First-principles data

At the r2SCAN+D4 level, Sb_Se (site 2 of 5) in Ga4Al4Te3Se5 [P3m1, no. 156] (1/20 substitution) (remark: doubtful: it includes the strain energy of another functional's geometry) shows a substitution energy of 2.35 eV.
According to DFT-PBEsol, Sc_Mn in MnGaGe [P4/nmm, no. 129] (1/8 substitution) has a substitution energy of -0.29 eV.
At the DFT (LDA) level, Bi_Sb in uranium monoantimonide [Pm-3m, no. 221] (1/16 substitution) shows a substitution energy of 0.64 eV.
According to vdW-DF2, Ag_Zn in AuCu2Zn [Pmm2, no. 25] (1/8 substitution) (remark: doubtful: it includes the strain energy of another functional's geometry) has a substitution energy of 0.29 eV.